First-principles data

compound	symmetry	case	theory	remark	result
InGaAl₂O₆	#146	neutral point defect V(In), supercell size: 40 atoms, reference: pure elements	PBE	-	defect formation enthalpy ΔHf 7.15 eV
NbMo	#65	(010) surface plane, d_slab = 11.4 Å	PBEsol	-	E_surf 2.72 J/m^2
ordered W₀.₅Mo₀.₅S₂	#187	neutral point defect Sᵢ, -3% biaxial (0001) strain, 24-atom supercell, elemental reference states	PBE	doubtful: it includes the strain energy of another functional's geometry	defect formation enthalpy ΔHf 4.19 eV
SrLaPd₄As₄	#12	-	PBE	doubtful: it includes the strain energy of another functional's geometry	formation energy from the elements -0.81 eV atom⁻¹